Computed values

KGeSi<sub>2</sub>As<sub>3</sub> [C2/m, #12] | r²SCAN+rVV10 | volume: 26 Å³/atom
BaMg<sub>3</sub>Al<sub>2</sub>Si<sub>2</sub>O<sub>10</sub>F<sub>2</sub> [P-1, #2] | DFT-r2SCAN | shear modulus: 49 GPa | Young's modulus: 125 GPa